DFT-r2SCAN predicts that Mg2ZnGa in P2_1/m has a ⟨q_Bader⟩(Mg) of 1.51 e, a ⟨q_Bader⟩(Zn) of -1.39 e and a ⟨q_Bader⟩(Ga) of -1.64 e. r2SCAN+rVV10 predicts that C6H4Ag2N4 in P2_1/c has a ⟨V_Bader⟩(Ag) of 22.1 Å3, a ⟨V_Bader⟩(C) of 9.9 Å3, a ⟨V_Bader⟩(N) of 11.5 Å3 and a ⟨V_Bader⟩(H) of 5.9 Å3. DFT-r2SCAN predicts that HoMn12 in I-4m2 has a first-neighbor distance r(Mn–Mn) of 2.51 Å and a nearest-neighbour Ho–Mn distance of 3.12 Å. r2SCAN+rVV10 gives C11H11BrO2 in P-1 an electron occupation of the 2p subshell per carbon atom of 2.8, a mean energy of the filled carbon 2p states measured from the valence band edge of -4.76 eV, an electron occupation of the 1s subshell per hydrogen atom of 0.7, a mean energy of the filled hydrogen 1s states measured from the valence band edge of -5.54 eV, an electron occupation of the 2p subshell per oxygen atom of 4.4 and a mean energy of the filled oxygen 2p states measured from the valence band edge of -3.72 eV. r2SCAN+U shifted to the HSE06 gap predicts that Fr2MnF5 in P4/mmm has a refractive index n (λ → ∞) of 1.51, an electronic part of the relative permittivity (εel) of 2.27, an optical constant n at 589 nm of 1.52, a Δn(λ → ∞) of 0.033, a 589 nm birefringence of 0.035 and an Abbe value of 66. DFT-r2SCAN gives Th2AlH4 in I4/mcm an ε2 at 0.5 eV excluding the intraband (Drude) term of 30, an ε2 at 0.75 eV excluding the intraband (Drude) term of 26, an ε2 at 1 eV excluding the intraband (Drude) term of 27, an ε2 at 1.25 eV excluding the intraband (Drude) term of 27, an ε2 at 1.5 eV excluding the intraband (Drude) term of 30 and an ε2 at 2 eV excluding the intraband (Drude) term of 22. DFT-r2SCAN gives BaScHO2 in P3_221 a mean atomic volume of 14.4 Å³/atom. r2SCAN+rVV10 gives Y3NTe3 in Pnma a ⟨V_Bader⟩(Y) of 15.9 Å3, a ⟨V_Bader⟩(N) of 17.6 Å3 and a ⟨V_Bader⟩(Te) of 42.1 Å3. DFT-r2SCAN gives Sc2Ti in C2/m an enthalpy of formation of 0.06 eV/atom. r2SCAN+rVV10 gives TlCuSnTe3 in P2_1/m a N(EF) with SOC of 0.40 per eV per atom. r2SCAN+rVV10 gives Ba3AuO in C2/m a plasma energy of 1.93 eV, a √⟨v_F²⟩ of 2.65 ×10⁵ m/s, an electrical resistivity times electron MFP of 40.6 ×10⁻¹⁶ Ω m², a lowest Drude plasma frequency of 1.57 eV, a highest plasma frequency ωp in any direction of 2.12 eV and a resistivity–mean free path product along the best axis of 34.0 ×10⁻¹⁶ Ω m². DFT-r2SCAN gives Sr3Ag7Zn2 in R-3m a hyperbolic bandwidth of 0.00 eV and an average interband dielectric loss factor ε″ over the 800–2500 nm band of 51. DFT-r2SCAN predicts that Sr3Sn2Si2 in Immm has a N(EF) with SOC of 0.51 per eV per atom. DFT-r2SCAN predicts that La3Al3Sn2 in Cmcm has a Vzz(Sn) of -9.73 ×10²¹ V/m² and an asymmetry parameter of the electric field gradient at Sn of 0.60. r2SCAN+rVV10 gives BaTeS2 in Imm2 an electron effective mass along b of 1.1 m_0, an electron effective mass along [001] of 1.3 m_0 and an effective electron mass in the a direction of 1.9 m_0. DFT-HSE06 gives CuPtSbS2 in Cmc2_1 a computed band gap Eg of 0.41 eV.